{"formula": "cubic ordered Hf0.5Zr0.5Fe2", "sg": "No. 216", "case": "+2% uniaxial strain along [001]", "xc": "PBEsol", "energy difference ΔE with respect to the unstrained lattice [meV per atom]": 2.735, "uniaxial stress σ (positive in tension) [GPa]": 3.307}
{"formula": "rhombohedral HgS2Se3Zn4", "sg": "No. 160", "case": "-2.4% biaxial strain in the (10-10) plane", "xc": "r²SCAN", "energy difference ΔE with respect to the unstrained lattice [meV per atom]": 9.522, "mean in-plane stress σ∥ (positive = tensile) [GPa]": -2.758}
{"formula": "C6H4F8N2O6", "sg": "P-1", "case": "-1.5% uniaxial strain along [100]", "xc": "rVV10", "energy difference ΔE with respect to the unstrained lattice [meV per atom]": 0.196, "uniaxial stress σ (positive in tension) [GPa]": -0.345}
{"formula": "alpha-O2Te", "case": "+2% uniaxial strain along [001]", "xc": "LAK", "energy difference ΔE with respect to the unstrained lattice [meV per atom]": 1.036, "uniaxial stress σ (positive in tension) [GPa]": 1.409}
{"formula": "tetragonal Cl5Rb2SbSe", "sg": "No. 107", "case": "+3.38% shear strain between [110] and [001]", "xc": "PET-OMAD-S+D3(BJ) (machine-learned potential)", "energy difference ΔE with respect to the unstrained lattice [meV per atom]": 1.265, "shearing stress (τ) [GPa]": 0.428}
{"formula": "h-PRuZr", "sg": "No. 189", "case": "-0.5% biaxial strain in the (11-20) plane", "xc": "PET-OMAD-S (machine-learned potential)", "energy difference ΔE with respect to the unstrained lattice [meV per atom]": 0.880, "mean in-plane stress σ∥ (positive = tensile) [GPa]": -1.854}
{"formula": "orthorhombic VFeIrNi intermetallic", "sg": "No. 47", "case": "+0.5% biaxial strain in the (001) plane", "xc": "MACE-MPA-0 (machine-learned potential)", "energy difference ΔE with respect to the unstrained lattice [meV per atom]": 0.657, "mean in-plane stress σ∥ (positive = tensile) [GPa]": 1.686}
{"formula": "orthorhombic tridymite (O2Si)", "sg": "No. 20", "case": "+5.4% shear strain between [001] and [100]", "xc": "N12", "energy difference ΔE with respect to the unstrained lattice [meV per atom]": 3.888, "shearing stress (τ) [GPa]": 1.866}
{"formula": "monoclinic CuNbO3 (copper niobium oxide)", "sg": "No. 14", "case": "-2% biaxial strain in the (001) plane", "xc": "MACE-MPA-0+D3(BJ) (machine-learned potential)", "energy difference ΔE with respect to the unstrained lattice [meV per atom]": 6.605, "mean in-plane stress σ∥ (positive = tensile) [GPa]": -4.650}
{"formula": "orthorhombic La3Cu intermetallic", "sg": "No. 62", "case": "+1.5% biaxial strain in the (001) plane, other dimensions held", "xc": "PET-MAD-S 1.6 (machine-learned potential)", "energy difference ΔE with respect to the unstrained lattice [meV per atom]": 2.397, "mean in-plane stress σ∥ (positive = tensile) [GPa]": 0.861}
{"formula": "TiPt2S5Se", "sg": "Cm", "case": "+1.5% uniaxial strain along [100]", "xc": "rev-vdW-DF2", "energy difference ΔE with respect to the unstrained lattice [meV per atom]": 0.225, "uniaxial stress σ (positive in tension) [GPa]": 0.359}
{"formula": "Cd4HgS4Te", "sg": "Cm", "case": "+1.6% biaxial strain in the (001) plane, other dimensions held", "xc": "SevenNet-0+D3(BJ) (machine-learned potential)", "energy difference ΔE with respect to the unstrained lattice [meV per atom]": 4.705, "mean in-plane stress σ∥ (positive = tensile) [GPa]": 1.674}
{"formula": "orthorhombic HfO4Si", "sg": "No. 65", "case": "-2.4% biaxial strain in the (010) plane", "xc": "r²SCAN", "remark": "doubtful: two programs disagree under PBEsol", "energy difference ΔE with respect to the unstrained lattice [meV per atom]": 32.59}
{"formula": "orthorhombic CdHg4SSe3Te", "sg": "No. 20", "case": "-1% biaxial strain in the (010) plane", "xc": "Stillinger-Weber (force field)", "energy difference ΔE with respect to the unstrained lattice [meV per atom]": 1.103, "mean in-plane stress σ∥ (positive = tensile) [GPa]": -0.627}
{"formula": "monoclinic Mg4NiPtS8 (magnesium nickel platinum sulfide)", "sg": "No. 12", "case": "+0.8% uniaxial strain along [100]", "xc": "PBEsol", "energy difference ΔE with respect to the unstrained lattice [meV per atom]": 0.255, "uniaxial stress σ (positive in tension) [GPa]": 0.571}
{"formula": "rhombohedral Al6C3N2", "sg": "No. 166", "case": "-1% uniaxial strain along [1-100]", "xc": "GAM", "energy difference ΔE with respect to the unstrained lattice [meV per atom]": 0.943, "uniaxial stress σ (positive in tension) [GPa]": -2.438}
{"formula": "Ruddlesden–Popper O7Ru2Sr3", "sg": "No. 139", "case": "-2% biaxial strain in the (110) plane", "xc": "MACE-MPA-0 (machine-learned potential)", "energy difference ΔE with respect to the unstrained lattice [meV per atom]": 7.374, "mean in-plane stress σ∥ (positive = tensile) [GPa]": -4.469}
{"formula": "hexagonal TiCo7 intermetallic", "sg": "No. 187", "case": "+0.75% biaxial strain in the (0001) plane", "xc": "MEAM (force field)", "energy difference ΔE with respect to the unstrained lattice [meV per atom]": 1.411, "mean in-plane stress σ∥ (positive = tensile) [GPa]": 2.599}
{"formula": "orthorhombic Ta2Mn3Al intermetallic", "sg": "No. 65", "case": "-2.4% biaxial strain in the (001) plane", "xc": "PBEsol", "remark": "doubtful", "energy difference ΔE with respect to the unstrained lattice [meV per atom]": 20.59}
{"formula": "monoclinic F8Ge2Zr", "sg": "No. 12", "case": "+1% uniaxial strain along [010], other dimensions held", "xc": "r2SCAN+rVV10", "energy difference ΔE with respect to the unstrained lattice [meV per atom]": 0.211, "uniaxial stress σ (positive in tension) [GPa]": 1.222}
{"formula": "mixed-valence perovskite AuBr3Cs", "case": "-2.4% biaxial strain in the (001) plane", "xc": "MACE-MPA-0+D3(BJ) (machine-learned potential)", "energy difference ΔE with respect to the unstrained lattice [meV per atom]": 5.432, "mean in-plane stress σ∥ (positive = tensile) [GPa]": -1.148}
{"formula": "IrWO4", "sg": "I41md", "case": "+0.8% uniaxial strain along [100]", "xc": "CHGNet 0.3.0 (machine-learned potential)", "energy difference ΔE with respect to the unstrained lattice [meV per atom]": 0.673, "uniaxial stress σ (positive in tension) [GPa]": 1.936}
{"formula": "tetragonal Sc4FeAl3 intermetallic", "sg": "No. 123", "case": "+1.6% biaxial strain in the (001) plane", "xc": "PBEsol", "remark": "doubtful", "energy difference ΔE with respect to the unstrained lattice [meV per atom]": 3.146}
{"formula": "trigonal Sc9Al3O2 (scandium aluminum oxide)", "sg": "No. 164", "case": "-1.2% uniaxial strain along [11-20]", "xc": "MACE-MPA-0 (machine-learned potential)", "energy difference ΔE with respect to the unstrained lattice [meV per atom]": 1.095, "uniaxial stress σ (positive in tension) [GPa]": -1.593}
{"formula": "monoclinic K2PbCl4 (potassium lead chloride)", "sg": "No. 12", "case": "+1.6% biaxial strain in the (001) plane", "xc": "PET-OMAD-S (machine-learned potential)", "energy difference ΔE with respect to the unstrained lattice [meV per atom]": 1.229, "mean in-plane stress σ∥ (positive = tensile) [GPa]": 0.402}
{"formula": "rhombohedral ScBiS3 (scandium bismuth sulfide)", "sg": "No. 161", "case": "-2% biaxial strain in the (0001) plane", "xc": "r²SCAN", "energy difference ΔE with respect to the unstrained lattice [meV per atom]": 6.782, "mean in-plane stress σ∥ (positive = tensile) [GPa]": -2.224}
{"formula": "Mo3WTe8", "sg": "Imm2", "case": "-2.4% uniaxial strain along [100], other dimensions held", "xc": "rev-vdW-DF2", "remark": "doubtful: two programs disagree under rev-vdW-DF2", "energy difference ΔE with respect to the unstrained lattice [meV per atom]": 6.421}
{"formula": "D03 Fe3Si", "case": "+2.4% uniaxial strain along [001]", "xc": "PET-OMat-S (machine-learned potential)", "energy difference ΔE with respect to the unstrained lattice [meV per atom]": 2.501, "uniaxial stress σ (positive in tension) [GPa]": 3.044}
{"formula": "monoclinic AlAs2GaIn2Sb2", "sg": "No. 8", "case": "-1.6% uniaxial strain along [001]", "xc": "r²SCAN", "energy difference ΔE with respect to the unstrained lattice [meV per atom]": 1.864, "uniaxial stress σ (positive in tension) [GPa]": -1.273}
{"formula": "rhombohedral Cd5Hg2Te7 (cadmium mercury telluride)", "sg": "No. 160", "case": "+1.5% biaxial strain in the (0001) plane", "xc": "PBEsol", "energy difference ΔE with respect to the unstrained lattice [meV per atom]": 3.180, "mean in-plane stress σ∥ (positive = tensile) [GPa]": 1.049}
{"formula": "tetragonal Co4Pt5Cu intermetallic", "sg": "No. 123", "case": "+3% biaxial strain in the (001) plane", "xc": "MACE-MPA-0 (machine-learned potential)", "energy difference ΔE with respect to the unstrained lattice [meV per atom]": 18.62, "mean in-plane stress σ∥ (positive = tensile) [GPa]": 6.867}
{"formula": "orthorhombic Mg6Pd2AlGa intermetallic", "sg": "No. 25", "case": "-1% uniaxial strain along [010]", "xc": "HSE06", "remark": "doubtful", "energy difference ΔE with respect to the unstrained lattice [meV per atom]": 0.653}